Simulation summary

crystal & space group & system & functional & remark & result \\
\hline
In2AuNi & R3m, rhombohedral & at the lattice parameters of NiAuAg2 & r2SCAN meta-GGA & - & average nearest-neighbor distance ⟨dNN⟩ 2.632 Å; mean In-site bond distance (CN = 12) 2.895 Å \\
AlCuNi & Imma, orthorhombic & at the lattice parameters of TiCuAl & r2SCAN meta-GGA & - & average nearest-neighbor distance ⟨dNN⟩ 2.517 Å; mean Ni-site bond distance (CN = 16) 2.967 Å \\
Ge3Si2C & P3m1, trigonal & +1% (10-10) biaxial strain, out-of-plane dimension fixed & r2SCAN meta-GGA & - & average nearest-neighbor distance ⟨dNN⟩ 2.171 Å; shortest Si nearest-neighbour distance 1.898 Å; distance from silicon to the furthest atom in its first coordination sphere 2.426 Å \\
TaMoCo6 & P-6m2 & on the lattice of TaMoRh6 & r2SCAN meta-GGA & doubtful & average nearest-neighbor distance ⟨dNN⟩ 2.658 Å; mean Co-site bond distance (CN = 12) 2.714 Å \\
Pb2CdMgAs4 & I-4, tetragonal & at the lattice parameters of MgCdPb2P4 & r2SCAN meta-GGA & - & average nearest-neighbor distance ⟨dNN⟩ 2.556 Å; mean As-site bond distance (CN = 4) 2.591 Å \\
Ba2SrCaO4 & P2/m & +3.6% shear strain between [100] and [010] & r2SCAN meta-GGA & - & average nearest-neighbor distance ⟨dNN⟩ 2.557 Å; shortest O nearest-neighbour distance 2.492 Å; distance from oxygen to the furthest atom in its first coordination sphere 2.749 Å \\
HgTe & F-43m, cubic & -4.5% (001) biaxial strain, out-of-plane dimension fixed & r2SCAN meta-GGA & - & average nearest-neighbor distance ⟨dNN⟩ 2.762 Å; shortest Te nearest-neighbour distance 2.762 Å; distance from tellurium to the furthest atom in its first coordination sphere 2.762 Å \\
Ge3N4 & P31c, trigonal & +3.6% (11-20) biaxial strain, out-of-plane dimension fixed & r2SCAN meta-GGA & - & average nearest-neighbor distance ⟨dNN⟩ 1.868 Å; shortest N nearest-neighbour distance 1.859 Å; distance from nitrogen to the furthest atom in its first coordination sphere 1.897 Å \\
CdZnTe2 & P3m1 & on the lattice of MgZnTe2 & r2SCAN meta-GGA & - & average nearest-neighbor distance ⟨dNN⟩ 2.680 Å; mean Cd-site bond distance (CN = 4) 2.786 Å \\
C2BiO3 & C2/m, monoclinic & -2.4% (100) biaxial strain, out-of-plane dimension fixed & HSE06+D3 & - & average nearest-neighbor distance ⟨dNN⟩ 1.539 Å; shortest Bi nearest-neighbour distance 2.123 Å; distance from bismuth to the furthest atom in its first coordination sphere 2.351 Å \\
Mo2Sn2SSe7 & P3m1, trigonal & at the lattice parameters of Ti2Mo2SSe7 & r2SCAN+rVV10 & - & average nearest-neighbor distance ⟨dNN⟩ 2.593 Å; mean Sn-site bond distance (CN = 6) 2.679 Å \\
TaLaBa2O6 & R-3, rhombohedral & -3% (0001) biaxial strain, out-of-plane dimension fixed & r2SCAN meta-GGA & - & average nearest-neighbor distance ⟨dNN⟩ 2.139 Å; shortest O nearest-neighbour distance 1.974 Å; distance from oxygen to the furthest atom in its first coordination sphere 1.974 Å \\
Ni4PtMn & Cmmm, orthorhombic & +1.5% [100] uniaxial strain, lateral dimensions fixed & r2SCAN meta-GGA & - & average nearest-neighbor distance ⟨dNN⟩ 2.504 Å; shortest Pt nearest-neighbour distance 2.599 Å; distance from platinum to the furthest atom in its first coordination sphere 2.630 Å \\
LaFrS2 & P63/mmc, hexagonal & at the lattice parameters of FrLuS2 & r2SCAN meta-GGA & - & average nearest-neighbor distance ⟨dNN⟩ 2.966 Å; mean La-site bond distance (CN = 6) 2.822 Å \\
HfSSe & P3m1, trigonal & at the lattice parameters of MoSSe & r2SCAN+D3(BJ) & - & average nearest-neighbor distance ⟨dNN⟩ 2.518 Å; mean Hf-site bond distance (CN = 6) 2.532 Å \\
Ba4SSe3 & P4/mmm & on the lattice of Sr4SSe3 & HSE06 hybrid DFT & - & average nearest-neighbor distance ⟨dNN⟩ 3.085 Å; mean Ba-site bond distance (CN = 6) 3.107 Å \\
W3Hf & P4/mmm, tetragonal & at the lattice parameters of HfNb3 & r2SCAN meta-GGA & - & average nearest-neighbor distance ⟨dNN⟩ 2.907 Å; mean W-site bond distance (CN = 8) 2.907 Å \\
Ga3Ca3Ge2SbO14 & P321, trigonal & at the lattice parameters of Sr3Ga3Ge2SbO14 & HSE06 hybrid DFT & - & average nearest-neighbor distance ⟨dNN⟩ 1.898 Å; mean Ca-site bond distance (CN = 8) 2.664 Å \\
Zr2CN & I41/amd & on the lattice of Ti2CN & r2SCAN meta-GGA & - & average nearest-neighbor distance ⟨dNN⟩ 2.136 Å; mean Zr-site bond distance (CN = 6) 2.139 Å \\
AlHg2CuSe4 & I-4, tetragonal & at the lattice parameters of CuHg2AlS4 & r2SCAN meta-GGA & - & average nearest-neighbor distance ⟨dNN⟩ 2.355 Å; mean Se-site bond distance (CN = 4) 2.427 Å \\
TiVGe & P4/nmm & +3.6% shear strain between [001] and [110] & r2SCAN meta-GGA & - & average nearest-neighbor distance ⟨dNN⟩ 2.556 Å; shortest V nearest-neighbour distance 2.510 Å; distance from vanadium to the furthest atom in its first coordination sphere 2.596 Å \\
ordered In0.75Al0.25P & R3m, rhombohedral & at the lattice parameters of In3AlAs4 & HSE06 hybrid DFT & - & average nearest-neighbor distance ⟨dNN⟩ 2.563 Å; mean P-site bond distance (CN = 4) 2.600 Å \\
LaLiS2 & P-3m1, trigonal & at the lattice parameters of LiYS2 & HSE06 hybrid DFT & - & average nearest-neighbor distance ⟨dNN⟩ 2.705 Å; mean La-site bond distance (CN = 6) 2.821 Å \\
Li2GeSe2Te & Imm2, orthorhombic & +3% (001) biaxial strain, out-of-plane dimension fixed & r2SCAN meta-GGA & - & average nearest-neighbor distance ⟨dNN⟩ 2.472 Å; shortest Te nearest-neighbour distance 2.703 Å; distance from tellurium to the furthest atom in its first coordination sphere 2.947 Å \\
V2CaBa2O8 & R-3m, rhombohedral & at the lattice parameters of Ba2SrV2O8 & HSE06 hybrid DFT & - & average nearest-neighbor distance ⟨dNN⟩ 1.884 Å; mean Ca-site bond distance (CN = 6) 2.595 Å \\
TlIrHfMg & F-43m, cubic & at the lattice parameters of MgHfIrAl & r2SCAN meta-GGA & - & average nearest-neighbor distance ⟨dNN⟩ 2.766 Å; mean Tl-site bond distance (CN = 8) 2.766 Å \\
GaIn3TeS3 & Pm, monoclinic & +1.5% (001) biaxial strain, out-of-plane dimension fixed & r2SCAN meta-GGA & - & average nearest-neighbor distance ⟨dNN⟩ 2.518 Å; shortest Ga nearest-neighbour distance 2.329 Å; distance from gallium to the furthest atom in its first coordination sphere 2.707 Å \\
BiK2Cs & Fm-3m, cubic & at the lattice parameters of CsK2Sb & r2SCAN meta-GGA & - & average nearest-neighbor distance ⟨dNN⟩ 3.744 Å; mean Bi-site bond distance (CN = 8) 3.744 Å \\
InAu2PdSb & P3m1, trigonal & at the lattice parameters of PdNi2InSb & DFT (PBEsol) & - & average nearest-neighbor distance ⟨dNN⟩ 2.526 Å; mean Au-site bond distance (CN = 11) 2.768 Å \\
SnC & P3m1, trigonal & +2.4% (0001) biaxial strain, out-of-plane dimension fixed & r2SCAN meta-GGA & - & average nearest-neighbor distance ⟨dNN⟩ 2.205 Å; shortest Sn nearest-neighbour distance 2.203 Å; distance from tin to the furthest atom in its first coordination sphere 2.227 Å \\
Al2Ti & Cmcm, orthorhombic & at the lattice parameters of MoAl2 & r2SCAN meta-GGA & - & average nearest-neighbor distance ⟨dNN⟩ 2.605 Å; mean Ti-site bond distance (CN = 12) 2.784 Å \\
RuLu2P & Amm2, orthorhombic & at the lattice parameters of La2RuP & DFT (PBEsol) & - & average nearest-neighbor distance ⟨dNN⟩ 2.738 Å; mean Lu-site bond distance (CN = 7) 3.042 Å \\